Computed values

Q: What does r2SCAN give for C_{S} (site 2 of 2) in Y6SbP2S3 (#2) (1 in every 9 substituted)?
A: The average DOS within approximately ±0.4 eV of the Fermi level is 0.270 states/eV per atom.

Q: What does PBEsol give for Fe2Cu4AlIn7 (C2)?
A: The magnetization M is 0.2 μB per atom.